## In3GaTe2Se2 (R3m)
r2SCAN+D3(BJ) results
hole eff. mass (directional harmonic avg.): 0.258 m₀